First-principles data

Task: estimate the WC result for tetragonal La$_3$AuGa$_2$(110) (P4/mmm) (10.6 Å thin film).
Answer: D(E) averaged from about 0.2 eV below to about 0.2 eV above E$_F$ 0.934 states/eV per atom

Task: estimate the DFT-LDA result for ReB2-type ruthenium diboride (P6$_3$/mmc).
Answer: D(E) averaged from about 0.2 eV below to about 0.2 eV above E$_F$ 0.384 states/eV per atom

Task: estimate the r2SCAN+SOC result for cubic Ti$_3$Ru(110) (Fm-3m) (4.4 Å thin film).
Answer: D(E) averaged from about 0.2 eV below to about 0.2 eV above E$_F$ 1.115 states/eV per atom, largest local magnetic moment (spin contribution) 1.232 μB and maximum on-site orbital magnetic moment (absolute value) 0.019 μB

Q: What does r2SCAN meta-GGA give for monoclinic CrCo$_5$(010) (Cm) (7.4 Å thin film) (remark: doubtful)?
A: The D(E) averaged from about 0.2 eV below to about 0.2 eV above E$_F$ is 0.825 states/eV per atom.

Q: What does vdW-DF3-opt1 give for monoclinic Sr$_2$MgPt$_2$Sn$_3$(010) (Cm) (6.6 Å thin film)?
A: The D(E) averaged from about 0.2 eV below to about 0.2 eV above E$_F$ is 0.481 states/eV per atom.

Task: estimate the DFT-LDA result for tetragonal V$_3$Mo$_2$Rh(110) (P4/mmm) (8.6 Å thin film).
Answer: D(E) averaged from about 0.2 eV below to about 0.2 eV above E$_F$ 1.166 states/eV per atom

Task: estimate the r2SCAN meta-GGA result for the (110) surface of MnPd4Al5 (P4/mmm) (6.4 Å film).
Answer: D(E) averaged from about 0.2 eV below to about 0.2 eV above E$_F$ 0.452 states/eV per atom, spin polarisation near the Fermi level -11.14 % and largest local magnetic moment (spin contribution) 3.987 μB

Q: What does HISS give for NpSi (Cmcm)?
A: The D(E) averaged from about 0.2 eV below to about 0.2 eV above E$_F$ is 0.708 states/eV per atom.